compound, case, functional, remark, ²⁹Si isotropic hf coupling (Axx + Ayy + Azz)/3 [MHz], ²⁹Si dipolar hyperfine coupling T (A∥ = a_iso + 2T) [MHz]
Si, "defect pair of substitutional indium and an oxygen interstitial defect (In_Si–O_i), charge 0, spin 1/2, about Cs symmetry, nucleus: Si with 1 O at 1.62 Å, 2 Si at 2.30 Å and 1 In at 2.65 Å, with the most spin", HSE06, the isotropic part lacks core polarization, -115, -37.5